Within PBE0-D3(BJ)//ωB97X-D3(BJ), the gas-phase dissociative electron attachment e⁻ + Si(allyl)(OMe)3 → Si(OMe)3 + allyl⁻ (remark: not checked against measurements) is found to have a thermochemical threshold at 0 K of 2.85 eV. Within B2GP-PLYP-D3(BJ)//ωB97X-D3(BJ), the gas-phase dissociative electron attachment e⁻ + GaCl2(NMe2) → GaCl(NMe2) + Cl⁻ (remark: not checked against measurements) is found to have a thermochemical threshold at 0 K of 0.83 eV.